Calculated properties

Calculations on indium impurity atoms dissolved in hafnium monocarbide in Fm-3m, no. 225 (rich limits set by the pure elements or spontaneous vacancies, ignoring other compounds) with r²SCAN (remark: this method missed its lab check) yield an equilibrium activation energy of diffusion by C vacancies, from its most stable site (Hf-rich) of 3.63 eV and an equilibrium activation energy of diffusion by C vacancies, from its most stable site (C-rich) of 7.92 eV.
Calculations on dissolved Ge in TiC in Fm-3m (rich limits set by the pure elements or spontaneous vacancies, ignoring other compounds) with r²SCAN (remark: this method missed its lab check) yield an equilibrium activation energy of diffusion by C vacancies, from its most stable site (Ti-rich) of 2.55 eV and an equilibrium activation energy of diffusion by C vacancies, from its most stable site (C-rich) of 3.36 eV.
Calculations on iron impurity atoms dissolved in molybdenum monocarbide in P-6m2, no. 187 (rich limits set by the pure elements or spontaneous vacancies, ignoring other compounds) with optB86b-vdW on r²SCAN geometries (remark: the same calculation in r2SCAN missed its lab check; this route is in doubt) yield an equilibrium activation energy of diffusion by C vacancies, from its most stable site (Mo-rich) of 6.19 eV and an equilibrium activation energy of diffusion by C vacancies, from its most stable site (C-rich) of 7.54 eV.